DFT results

Calculations on the (100) face of AsFrNa₂S₄ [I4̄2m, no. 121] (3.6 Å thin film) with r2SCAN+D3(BJ) yield an E_vac − E_VBM of 5.61 eV.
With r2SCAN+D3(BJ), we obtain for a two-dimensional crystal of As₂SeTe₂ [R3̄m, no. 166] (layer count 1) an E_vac − E_VBM of 4.98 eV.
Calculations on a sheet of Cu2ZrS3 [P21/m] (2 layers) with HISS (remark: doubtful: the cells may differ in a second way, such as a distortion that only some of them made, so their differences needn't come from the stated change) yield an E_vac − E_VBM of 6.08 eV.
Calculations on the (100) face of CdFrP [P4/nmm, no. 129] (6.7 Å thin film) with PBEsol yield an E_vac − E_VBM of 3.20 eV.
Calculations on the (110) face of ClNaO₂ [C2/c, no. 15] (12.9 Å thin film) with TASK yield an E_vac − E_VBM of 4.74 eV.
Calculations on the (100) face of BiO₅RbSr₂ [Immm, no. 71] (6.3 Å thin film) with PBEsol yield an E_vac − E_VBM of 4.17 eV.
Calculations on a two-dimensional crystal of AsB₂N [C2, no. 5] (2 monolayers) with r2SCAN+D3(BJ) yield an E_vac − E_VBM of 5.51 eV.
With r2SCAN, we obtain for the (110) surface of Pb2SSe [I41/amd] (4.2 Å film) an E_vac − E_VBM of 4.96 eV.
Calculations on a two-dimensional crystal of Mo₂Se₆W with HSE06 yield an E_vac − E_VBM of 5.63 eV.
With AM05, we obtain for the (112̄0) face of Hg₂MgS₄Zn [R3m, no. 160] (8.0 Å thin film) an E_vac − E_VBM of 5.90 eV.
Calculations on the (110) face of Bi₂Ge₂O₇ [C2/m, no. 12] (17.0 Å thin film) with HSE12 yield an E_vac − E_VBM of 7.20 eV.
Calculations on the (010) surface of CdZnS2 [Pmc21] (6.9 Å film) with r2SCAN yield an E_vac − E_VBM of 6.12 eV.
Calculations on a (110)-oriented film of PbZrF₆ (lead hexafluorozirconate) (thickness ≈ 9 Å, Br substituted for the outermost F) with r2SCAN yield an E_vac − E_VBM of 7.46 eV.
Calculations on a two-dimensional crystal of H₂ILa [P3̄m1, no. 164] (layer count 1) with r2SCAN+D3(BJ)+SOC yield an E_vac − E_VBM of 6.30 eV.
Calculations on the (100) face of PtRb₂Te₂ [Immm, no. 71] (4.0 Å thin film) with HSE06 yield an E_vac − E_VBM of 4.05 eV.
Calculations on the (100) face of O₄TiW [P2₁2₁2, no. 18] (4.6 Å thin film) with LDA yield an E_vac − E_VBM of 5.83 eV.
With r2SCAN+D4, we obtain for the (100) face of CaCl₂Cs₂I₂ [I4/mmm, no. 139] (5.4 Å thin film) an E_vac − E_VBM of 5.86 eV.
Calculations on a two-dimensional crystal of HfS₃Se₃Sn₂ [R3, no. 146] (2 monolayers) with r2SCAN+D3(BJ) (remark: doubtful) yield an E_vac − E_VBM of 6.25 eV.
Calculations on the (112̄0) face of As₂CoHfY [P6₃mc, no. 186] (8.0 Å thin film) with HISS+SOC yield an E_vac − E_VBM of 3.96 eV.
With HSEsol, we obtain for the (010) face of BBrCl₄Sc₄ [C2/m, no. 12] (3.6 Å thin film) an E_vac − E_VBM of 3.36 eV.
With LAK, we obtain for the (110) face of BiClO₂Pb [Cmcm, no. 63] (5.1 Å thin film) an E_vac − E_VBM of 5.52 eV.
Calculations on the (100) face of CdK₂S₄Sn [C2, no. 5] (14.2 Å thin film) with mBEEF yield an E_vac − E_VBM of 6.11 eV.
Calculations on a two-dimensional crystal of MoO₂Cl₂ (molybdenum dioxydichloride) [Cc, no. 9] (layer count 1) with r2SCAN yield an E_vac − E_VBM of 8.43 eV.
With r2SCAN, we obtain for the (112̄0) face of CoF₆MgSn [P312, no. 149] (10.6 Å thin film) an E_vac − E_VBM of 5.63 eV.
With HSE06, we obtain for the (110) face of polar orthorhombic hafnium dioxide [Pca2₁, no. 29] (10.9 Å thin film) an E_vac − E_VBM of 6.59 eV.
With r2SCAN, we obtain for the (112̄0) face of Pb₃SSn₂Te₄ [R3m, no. 160] (8.9 Å thin film) an E_vac − E_VBM of 4.78 eV.
Calculations on the (101̄0) face of Cd₂S₃Zn [P6₃mc, no. 186] (10.4 Å thin film) with HSE06 yield an E_vac − E_VBM of 6.47 eV.
Calculations on the (100) face of H₄K₂Pt [P4₂/mnm, no. 136] (5.6 Å thin film) with PBEsol yield an E_vac − E_VBM of 4.84 eV.
Calculations on a sheet of InGa2TeSe2 [Cm] (2 layers) with HSE12s (remark: doubtful) yield an E_vac − E_VBM of 5.57 eV.
Calculations on the (110) face of N₂S₂Sr₅ [C2/m, no. 12] (13.4 Å thin film) with HSE06 yield an E_vac − E_VBM of 3.59 eV.
With HISS, we obtain for the neutral V_Cl defect in a sheet of BrClZr (calculated in a cell of 36 atoms) an E_vac − E_VBM of 4.50 eV.
Calculations on the (100) face of AgAlCd₂S₄ [I4̄2m, no. 121] (8.6 Å thin film) with r2SCAN yield an E_vac − E_VBM of 6.48 eV.